DFT-r2SCAN predicts that Ba2CaRuS6 in I4/m has a wavenumber of the lowest-lying optical phonon at the Brillouin zone centre (negative if imaginary) of -123.2 cm^-1. PET-OMat-S (machine-learned potential) predicts that Sc4GaPS2 in P2/m has a wavenumber of the lowest-lying optical phonon at the Brillouin zone centre (negative if imaginary) of 121.0 cm^-1. DFT-PBEsol gives PdSn in P63/mmc (on the lattice of AuSn) a wavenumber of the lowest-lying optical phonon at the Brillouin zone centre (negative if imaginary) of 66.59 cm^-1, a phonon-limited basal-plane resistivity at 300 K of 11.18 uOhm cm, a phonon resistivity ρ_ph parallel to c at T = 300 K of 28.90 uOhm cm, an electron-phonon coupling constant λ of 0.591 and an electron mean free path (EMFP) at 300 K of 7.490 nm. r²SCAN+D3(BJ) predicts that Bi4O2S2TeSe in Cm has a wavenumber of the lowest-lying optical phonon at the Brillouin zone centre (negative if imaginary) of 36.40 cm^-1.